{"compound": "Tl2WO6", "space_group": "P321, No. 150", "method": "DFT-r2SCAN", "shear modulus [GPa]": 27, "Young's modulus [GPa]": 75}
{"compound": "AcNb3O9", "space_group": "P212121", "method": "DFT-r2SCAN", "shear modulus [GPa]": 76, "Young's modulus [GPa]": 197}
{"compound": "HgBe4S5", "space_group": "I-4, No. 82", "method": "r²SCAN+rVV10", "shear modulus [GPa]": 52, "Young's modulus [GPa]": 131}
{"compound": "ZrIrPt2", "space_group": "P4/mmm, No. 123", "method": "DFT-PBEsol", "shear modulus [GPa]": 134, "Young's modulus [GPa]": 344}
{"compound": "Tm4Ir3Pt9", "space_group": "Pm-3m", "method": "DFT-r2SCAN", "shear modulus [GPa]": 101, "Young's modulus [GPa]": 260}
{"compound": "GdSn22TaO48", "space_group": "Cmm2", "method": "DFT-r2SCAN", "shear modulus [GPa]": 96, "Young's modulus [GPa]": 248}
{"compound": "Y6Pd16Si7", "space_group": "Fm-3m, No. 225", "method": "DFT-r2SCAN", "shear modulus [GPa]": 55, "Young's modulus [GPa]": 147}
{"compound": "4H-SiC", "method": "DFT-r2SCAN", "shear modulus [GPa]": 202, "Young's modulus [GPa]": 468, "measured": "Young's modulus 453 GPa (4-layer polytype, ceramic, mixed 4H/6H, powder with 1.69 wt% O, 3.20 g/cm3); SiC (phase not stated): shear modulus 174 GPa"}
{"compound": "GeSb(PO4)3", "space_group": "R-3, No. 148", "method": "DFT-r2SCAN", "shear modulus [GPa]": 59, "Young's modulus [GPa]": 142}
{"compound": "ZrCl3", "space_group": "P63/mcm", "method": "r²SCAN+D3", "shear modulus [GPa]": 11, "Young's modulus [GPa]": 26}
{"compound": "Bi4AuTe3", "space_group": "R-3m, No. 166", "method": "r²SCAN+D4", "shear modulus [GPa]": 14, "Young's modulus [GPa]": 38}
{"compound": "Ti2TaSn2C2", "space_group": "R-3m, No. 166", "method": "DFT-r2SCAN", "shear modulus [GPa]": 82, "Young's modulus [GPa]": 206}
{"compound": "Ni4Zn2AlGe", "space_group": "I4/mmm, No. 139", "method": "DFT-r2SCAN", "shear modulus [GPa]": 47, "Young's modulus [GPa]": 129}
{"compound": "MnAlBO4", "space_group": "Pnma", "method": "r²SCAN+U", "shear modulus [GPa]": 90, "Young's modulus [GPa]": 232}
{"compound": "NiPt", "space_group": "P3m1, No. 156", "method": "DFT-r2SCAN", "shear modulus [GPa]": 95, "Young's modulus [GPa]": 250}
{"compound": "ScGeSe3", "space_group": "R-3, No. 148", "method": "r²SCAN+rVV10", "shear modulus [GPa]": 20, "Young's modulus [GPa]": 50}
{"compound": "Y2Te2O7", "space_group": "P2/c, No. 13", "method": "DFT-r2SCAN", "shear modulus [GPa]": 39, "Young's modulus [GPa]": 99}
{"compound": "La2Mo2O9", "space_group": "Cmc21", "method": "r²SCAN+U", "shear modulus [GPa]": 35, "Young's modulus [GPa]": 87}
{"compound": "Ti7Nb2N9", "space_group": "R-3m", "method": "DFT-r2SCAN", "shear modulus [GPa]": 195, "Young's modulus [GPa]": 483}
{"compound": "Hf4TeSe7", "space_group": "P3m1", "method": "r²SCAN+rVV10", "shear modulus [GPa]": 23, "Young's modulus [GPa]": 57}
{"compound": "δ-Mn2GeO4", "method": "r²SCAN+U", "shear modulus [GPa]": 73, "Young's modulus [GPa]": 194}
{"compound": "InAl2Cl7", "space_group": "C2, No. 5", "method": "DFT-r2SCAN", "shear modulus [GPa]": 3, "Young's modulus [GPa]": 8}
{"compound": "RhTe2", "space_group": "C2/m, No. 12", "method": "r²SCAN+rVV10", "shear modulus [GPa]": 47, "Young's modulus [GPa]": 121}
{"compound": "HfWC2", "space_group": "P63/mmc", "method": "DFT-r2SCAN", "shear modulus [GPa]": 224, "Young's modulus [GPa]": 546}